Computed values

Formula, Space group, Functional, Result
LiCa2RhN2, "Pmmm, no. 47", r2SCAN, volume 16.2 Å³/atom
Zn4Ge3Mo3O16, "Pmc21, no. 26", HSE06, calculated band gap 3.08 eV
Sr3In2As4, "C2/c, no. 15", r2SCAN+rVV10, density-of-states mass of the electrons 0.19 mₑ; electron mass in the lightest direction 0.14 mₑ; electron mass in the heaviest direction 0.49 mₑ; electrons' distance to the next band at their edge 0.40 eV; density-of-states mass of the holes 0.36 mₑ; hole mass in the lightest direction 0.16 mₑ
Pd4GaSi3, R3, r2SCAN+rVV10, energy of formation -0.42 eV/atom
Li2GeTe3, Imm2, HSE06 with spin-orbit coupling, overall share of the valence edge's spins on one axis in HSE06 65 %; valley splitting of the valence edge in HSE06 0.000 meV
MgIn2SnP4, Pmn21, "r2SCAN+rVV10 with independent particles and r2SCAN+rVV10's gap, where absorption reaches 1 per μm", photon energy at which absorption reaches 1 per μm 1.62 eV
KHTe, Amm2, HSE06, calculated least direct gap 3.17 eV
Cs2HfSe2S, Cmcm, r2SCAN+rVV10, net moment 0.00 μB/atom